First-principles data

Within r2SCAN on HSE06 geometries, Mg on Al's site next to Mg on Al's site in wurtzite AlN (space group P63mc) (charge -1, spin 1/2, about Cs symmetry, nucleus: N with 2 Al at 1.86 Å and 2 Mg at 2.07 to 2.14 Å, with the most spin) (remark: in a test radical the isotropic part was over 25% off the all-electron value) is found to have an isotropic part of the nitrogen-14 hyperfine tensor of 33.6 MHz and a dipolar hyperfine coupling T of ¹⁴N (A∥ = A_iso + 2T) of 30.5 MHz.
Within rev-vdW-DF2, H at a subsurface interstitial site of Mo(100) (8 H* per cell, areal density 10.1 nm⁻², weakest-binding one moved to its minimum-energy site 2.15–4.3 Å under the surface, other H* staying adsorbed) is found to have a perpendicular height of hydrogen measured from the outermost atoms of the clean surface of -4.58 angstrom, a distance from the hydrogen atom to its nearest molybdenum neighbor of 1.84 angstrom, a shortest distance from this hydrogen atom to another hydrogen atom of the layer of 5.69 angstrom and a partial charge on H from Bader analysis of -0.48 e.
Within DD-RSH-CAM, a Ru interstitial (Ruᵢ) in triclinic Ge₄SeS₃ (space group P-1) (atomically ordered alloy) (remark: a lower state may be missing; less sure for a partly filled d or f shell; a charge may not be stable; this method missed its lab check) is found to have a double acceptor level (−/2−) above Ev of 1.04 eV and a double acceptor level (−/2−) below Ec of 0.53 eV.
Within r2SCAN+rVV10, CH₄(ads) on freestanding ML-MoSe₂ (adsorbed without dissociation, 0.66/nm²) is found to have a net Bader charge of the adsorbate of -0.01 e and a shift in the local vacuum level above the surface upon adsorption of -0.02 eV.
B migration by the interstitial mechanism in IrO2 (space group P42/mnm) was studied in r2SCAN (remark: not checked against measurements), where its 3D migration energy barrier Em without zero-point correction equals 3.00 eV and its activation barrier for 3D migration including zero-point vibrational energy equals 2.97 eV.
Within r2SCAN, an In atom (bonded to 5 O; 2.86 Å from the defect) at an O vacancy (charge +2; the missing O was bonded to 2 In and 1 Ga; nearest metals Ga at 2.3 Å, In at 2.5 Å, Zn at 2.6 Å, In at 2.9 Å and Zn at 3.2 Å) in amorphous InGaZnO4 (cooled at 3 K/ps) (remark: such values missed their lab check, which had only other elements; a learned potential made the glass; includes a lasting rearrangement of the glass; the sign means little, as η is near 1) is found to have an indium-115 quadrupolar coupling C_Q of -106 MHz and a η (EFG) of 0.99.
Sb on Ru's site in RuTi (space group Pm-3m) was studied in r2SCAN, where its q_Bader(Sb) equals -0.97 e, its μ(Sb) equals 0 μ_B, its relaxation volume ΔV_rel equals 7.6 Å³, its shortest Sb-Ti interatomic distance equals 2.76 angstrom and its shortest Sb-Ru interatomic distance equals 3.05 angstrom.
The band of the rock of NH2 bonded to Si (4 modes per cell) at the reacting site after the step N-H* + SiMe3(NMe2) → N-SiMe3* + HNMe2 on amorphous Si₃N₄ with 4.3 NH₂/nm² and 4.3 NH/nm² (A_cell = 1.2 nm²) was studied in r2SCAN+rVV10 (remark: such values missed their lab check in r2SCAN+rVV10; one small patch, and a learned potential made the glass; the product may have lower forms), where its ω_harm (lowest mode of the band) equals 882 cm-1 and its highest harmonic normal-mode frequency within the band equals 943 cm-1.
Within harmonic transition-state theory on RPBE//rev-vdW-DF2, O₃* → O₂* + O* on Cp-precovered Rh(211) (1.7 Cp/nm²) (lateral cell area: 1.78 nm²) (remark: it may split as it lands; the search may have missed a lower arrangement of the layer; no saddle was found on the path) is found to have a log10 of the reverse rate constant in s⁻¹ at 300 °C, per site at unit coverages of -9.7.
P on C's site next to Sc on Si's site in 4H-SiC (space group P63mc) (on the quasi-cubic site of C and the quasi-cubic site of Si, net spin 1 μB at charge +1 and 0 μB at charge 0) was studied in DD-r2SCAN + one-dimensional multiphonon theory with HSE06 coupling (remark: from an extrapolated curve; near or past the s-wave limit, so it only shows fast capture; such values missed their lab check badly, and real capture can be far faster), where its direct NMP hole capture cross section, 300 K, charge state 0 equals 2.9e-14 cm².
Within HSE06, Ag on Al's site in α-Al2O3 (space group R-3c) (net spin 2 μB at charge 0 and 1 μB at charge -1) is found to have a ΔQ in the one-dimensional configuration coordinate diagram (0/-1) of 1.79 amu^½ Å and a maximum atomic displacement between charge states 0 and -1 of 0.15 angstrom.
Within DD-r2SCAN, Co on the La site (Co(La)) in hexagonal La₂O₃ (total magnetic moment 2 μB for q = -2 and 1 μB for q = -3) (remark: it has rearranged away from the named sites; a lower electronic state was found; a real capture probably passes through an excited state; such barriers missed their lab check, and real ones can be far lower) is found to have a height of the crossing point above the initial-state minimum in the configuration coordinate diagram, electron capture at q = -2 of 0.09 eV and an Eb (Marcus), electron capture, q = -2 of 0.09 eV.
Within LAK on r2SCAN geometries, an O atom (bonded to 1 Ga and 2 Zn; 3.98 Å from the defect) at an O vacancy (charge +2; the missing O was bonded to 2 Ga and 1 Zn; nearest metals Ga at 3.0 Å, Zn at 3.0 Å, Ga at 3.0 Å, Ga at 3.0 Å and Ga at 3.7 Å) in amorphous gallium zinc oxide with an atomic Ga:Zn ratio of 1:1 (remark: such values missed their lab check; a learned potential made the glass; includes a lasting rearrangement of the glass) is found to have a ¹⁷O quadrupolar coupling constant C_Q of 4.22 MHz.
Al(hfac)Cl2 adsorbed on Al/Cu-terminated θ-CuAl2(101) (hfac: hexafluoroacetylacetonate) was studied in r2SCAN+rVV10//rev-vdW-DF2 (remark: the same calculation in rev-vdW-DF2 missed its lab check on binding energies; the surface itself rearranges), where its G_ads (harmonic), 10 Pa, 200 °C equals -0.30 eV, its G_ads (harmonic), 10 Pa, 300 °C equals 0.00 eV and its G_ads (harmonic), 10 Pa, 400 °C equals 0.29 eV.
Within rev-vdW-DF2, SiH₃ adsorbed on the CH₂CHCH₂-precovered (1.7 nm⁻²), Ni/Si-terminated NiSi(111) surface (lateral cell area: 1.16 nm²) (remark: this method missed its lab check on clean surfaces) is found to have a formation energy relative to SiH₄(g) and H₂(g) of -0.87 eV and a ΔE_ads relative to the clean surface (positive = weaker adsorption) of 0.01 eV.
CH₃CH₂OH* + Cl* → CH₃CH₂O* + HCl* on Ir(111) (7.8 Cl/nm² precoverage) (lateral cell area: 1.03 nm²) was studied in optB88-vdW//rev-vdW-DF2 (remark: the same calculation in rev-vdW-DF2 missed its lab check on clean surfaces' barriers; the barrier may be too high, as the path starts above the reactants' lowest state; the layer rearranges into a higher form than its reference, and a lower one may exist; the search may have missed a lower arrangement of the layer; it binds differently on the clean surface), where its transition-state destabilization relative to the clean surface, both energies referenced to the gas (positive = less stable) equals 1.03 eV.
Within PBEsol on r2SCAN geometries, Sn on Zr's site in amorphous Ni50Zr50 (mean over sites) (remark: not checked against measurements; a learned potential made the glass; only 2 sites gave a value) is found to have a substitutional formation energy referenced to bulk Sn and bulk Zr of -0.56 eV.
Within r2SCAN ΔSCF on r2SCAN+rVV10 geometries, a C atom (bonded to 3 H and C; one of 4 alike) of intact adsorbed Zr(NEtMe)4 on clean m-ZrO₂(-111) (coverage 0.75 × 10¹⁴ cm⁻²) (remark: its lab check passed, but had no case like this) is found to have a C 1s core ionization energy (relative to the vacuum level of the surface with no adsorbate, calibrated using one experimental peak) of 289.73 eV.
Brittle cleavage parallel to the (111) crystallographic plane of cubic AuCu₃ (space group Pm-3m) (L1₂ structure, mixed Cu and Au termination on both sides, cut across a 2.16 Å interlayer gap) was studied in RPBE on rescaled r2SCAN geometries (remark: not checked against measurements), where its relaxed work of separation W_sep in the 1×1 surface cell (both surfaces combined) equals 1.814 J/m², its unrelaxed work of separation (both surfaces combined) equals 1.849 J/m² and its peak cohesive stress in unrelaxed cleavage, approximated by the stress at r2SCAN's peak-stress opening equals 15.0 GPa.
Si–Ge bond cleavage in Si(GeH₃)(OH)₂-GeH₃ (a cluster model of SiGe) by HF₂⁻ in aqueous solution (6 added explicit waters, c(etchant) = 1 mol/L, along the associative path) was studied in ωB97M-V/C-PCM//B3LYP-D4 (remark: this method missed its lab check), where its relative Gibbs energy of the post-reaction complex (25 °C, separated reactants as zero) equals -84.1 kJ mol⁻¹.
Within harmonic transition-state theory on rev-vdW-DF2, the decomposition of surface-bound (CH₃)₂NNH₂ to surface-bound CH₃N(CH₂)NH₂ and H on Ru(0001) with 5.9 coadsorbed Cl atoms per nm² (lateral cell area: 1.02 nm²) (remark: this method missed its lab check on clean surfaces' barriers; any barrier to entering the layer is left out; may be too fast, as any rise to the separated fragments isn't counted) is found to have a log10 of the probability of reaction per impinging gas molecule at 300 °C, provided the layer does not block it of 0.0.
tantalum at the coincidence-lattice interface of iridium (111) with the aluminum-terminated (0001) face of α-phase Al₂O₃ (solute coverage 1 atom per 0.77 nm², 3:1 coincidence cell, 30° rotation, Al₂O₃ strained -1.1% and -1.1%) was studied in r2SCAN (remark: not checked against measurements; an idealized interface, with no sites tried inside the Al2O3; the cell's two interfaces act on each other across the thin layer), where its E_seg at the most favorable segregation site, relative to a substitutional site in bulk Ir (negative if bound) equals -0.52 eV.
an additional O atom in a-Ir₄₅Ta₅₅ (average over structural realizations, tunnelling omitted) was studied in RPBE + harmonic transition-state theory on rescaled r2SCAN geometries and vibrations (remark: not checked against measurements; the glass itself settled at a site, which makes this unsure; a most stable site has a host atom moved to another place, and a lower one may have been missed; a site's energy may be too low, if the glass itself settled; for H in metallic glasses such barriers are mostly above the measured ones; a learned potential made the glass; may be off by several orders of magnitude), where its base-10 logarithm of the diffusivity in m²/s at 25 °C equals -41.6, its base-10 logarithm of the diffusivity in m²/s at 100 °C equals -34.6 and its base-10 logarithm of the diffusivity in m²/s at 400 °C equals -22.1.
Within PBE0-D3(BJ)/SMD//B3LYP-D4, breaking of the Si–N bond in the SiCN model compound Si(CH₃)(OH)₂-NHSiH₃ by HF combined with H₃PO₄ under aqueous conditions (1 M pre-complexed etchant, +3 explicit H2O, associative route) (remark: this method missed its lab check; the change with temperature is unreliable; ωB97M-V's Si-N barriers are far below those from measured etch rates) is found to have a log10 of the Eyring rate constant per bond (s⁻¹) at 80 °C and 1 M preassociated etchant of 6.1 and a log10 of the Eyring rate constant per bond (s⁻¹) at 160 °C and 1 M preassociated etchant of 5.3.